First-principles data

crystal; symmetry; method; mean atomic volume [A^3/atom]
Al2PtRuLa2; #26; r²SCAN; 21.3